KLaFeTaO6 [P4mm, tetragonal], substitutional N on the O site (site 1 of 4), 16.7% N substitution; DFT (LDA) (remark: not the ground state); density of states within about 0.4 eV of the Fermi level 0.322 states/eV per atom; spin polarisation near the Fermi level -40.80 %; net spin moment of the cell 3.326 μB; largest spin moment on one atom 2.616 μB
Mg2SiGeO6 [Cm, monoclinic]; DFT-PBEsol; volume 10.5 Å³/atom